Calculated properties

TcRb2Br2Cl4 [I4/mmm] was studied in r2SCAN+rVV10 shifted to the HSE06 gap, where its refractive index at long wavelengths equals 1.95, its electronic permittivity equals 3.78, its refractive index at 589 nm equals 2.04, its birefringence at long wavelengths equals 0.093, its birefringence at 589 nm equals 0.129 and its Abbe number equals 12.
BaNi3C4O12 [R32] was studied in r2SCAN+U shifted to the HSE06 gap, where its refractive index at long wavelengths equals 1.76, its electronic permittivity equals 3.11, its refractive index at 589 nm equals 1.79, its birefringence at long wavelengths equals 0.178, its birefringence at 589 nm equals 0.189 and its Abbe number equals 48.
NbOF3 [Immm] was studied in r2SCAN+rVV10 shifted to the HSE06 gap, where its refractive index at long wavelengths equals 1.92, its electronic permittivity equals 3.68, its refractive index at 589 nm equals 1.98, its birefringence at long wavelengths equals 0.608, its birefringence at 589 nm equals 0.709 and its Abbe number equals 19.
CaMgO2 [Pnma] was studied in r2SCAN shifted to the HSE06 gap, where its refractive index at long wavelengths equals 1.79, its electronic permittivity equals 3.20, its refractive index at 589 nm equals 1.82, its birefringence at long wavelengths equals 0.031, its birefringence at 589 nm equals 0.033 and its Abbe number equals 45.